Computed values

r²SCAN+rVV10 predicts that tetragonal MgK2Br2Cl2 (space group I4/mmm) has a hole mass (in the ab plane) of 3.6 m_e and a hole mass (along c) of 1.4 m_e. r²SCAN+rVV10 gives monoclinic La6P3OS2 (space group C2/m) a field gradient Vzz (O) of 0.81 ×10²¹ V/m², a field gradient's asymmetry (O) of 0.83, a quadrupole coupling size (O) of 0.499 MHz, a highest NQR line (O) of 0.136 MHz, a field gradient Vzz (S) of -1.00 ×10²¹ V/m² and a field gradient's asymmetry (S) of 0.31. DFT (r2SCAN) predicts that hexagonal In3AgRh2La3 (space group P-62m) has a mean Bader charge (La) of 1.39 e, a mean Bader charge (Rh) of -1.36 e, a mean Bader charge (Ag) of -0.84 e and a mean Bader charge (In) of -0.21 e. r²SCAN+U gives CeCrZrO6 (space group P42nm) an other spins edge below the valence band top of 0.21 eV and an other spins edge above the conduction band bottom of 1.37 eV.